DFT results

ordered AlP0.5Sb0.5 (Pmc21), P = 2 GPa / WC / atomic volume: 23.7 Å³ per atom